According to r2SCAN+rVV10, the (001) surface of Cu3AlTe4 (I-42m) (another cut) has a surface formation energy of 0.99 J/m^2.

At the PBEsol level, the (01-15) surface of Zr2Nb4Mn7 (R-3m) (no spin) shows a surface formation energy of 3.00 J/m^2.

At the r²SCAN level, the (100) surface of LuYCo2C2 (P42/mcm) shows a surface formation energy of 2.42 J/m^2.

At the r²SCAN level, the Fe₈Nb₃Zr(001) surface (P4̄m2) shows a surface formation energy of 2.60 J/m^2.

According to r²SCAN, the Sn₃InBaCs₃(001) surface (C2/c) (remark: may be polar) has a surface formation energy of 0.28 J/m^2.

At the r2SCAN+rVV10 level, the CsAsTe(100) surface (I4̄) shows a surface formation energy of 0.13 J/m^2.

According to r²SCAN, the SrNaAs(211) surface (P4/nmm) has a surface formation energy of 0.60 J/m^2.

According to r²SCAN, the InCd₂LiTe₄(100) surface (Pmn2₁) has a surface formation energy of 0.27 J/m^2.